formula  system  functional  remark  result
amorphous InGaZnO4 with a low mass density of 5.53 g cm⁻³  Zn atom (bonded to 4 O; 2.97 Å from the defect) at an O vacancy holding one H (charge -1; as H on metal; the missing O was bonded to 1 In, 1 Ga and 1 Zn; nearest metals Zn at 1.8 Å, In at 2.4 Å, Ga at 2.8 Å, In at 2.9 Å and Zn at 3.0 Å)  r2SCAN  such values missed their lab check; a learned potential made the glass; metals trap two of the electrons, and in HSE06 such forms are almost never as stable as charge +1; includes a lasting rearrangement of the glass  ⁶⁷Zn quadrupole coupling constant (C_Q) 6.7 MHz; asymmetry parameter η of the electric field gradient tensor 0.57
amorphous indium zinc oxide with an atomic In:Zn ratio of 1:3  Zn atom (neighbours O at 1.95, 1.98 and 1.99 Å; H at 1.64 Å; nearest metal Zn at 2.77 Å; 1.64 Å from the defect) at an O vacancy holding two H (charge 0; as two H on metals; the missing O was bonded to 1 In and 3 Zn; nearest metals Zn at 1.9 Å, Zn at 2.1 Å, Zn at 2.2 Å, In at 2.3 Å and Zn at 3.0 Å)  r2SCAN  such values missed their lab check; a learned potential made the glass  ⁶⁷Zn quadrupole coupling constant (C_Q) -14.0 MHz; asymmetry parameter η of the electric field gradient tensor 0.22
amorphous multicomponent oxide with In, Ga and Zn cations in a mole ratio of 1:1:2  Zn atom (bonded to 4 O at 1.91 to 2.04 Å), defect-free, quenched sample 3  HSE06 on r²SCAN geometries  such values missed their lab check; a learned potential made the glass  ⁶⁷Zn quadrupole coupling constant (C_Q) 19.3 MHz